Computed values

At the DFT-r2SCAN level, Sn3GeTe4 (Pm-3m) shows a density of 6.331 g/cm³, a mean distance to the nearest neighbour of 3.134 Å, a lattice constant a of 6.269 Å, a mean distance from Sn to its 6 nearest neighbours of 3.134 Å and a mean distance from Ge to its 6 nearest neighbours of 3.134 Å.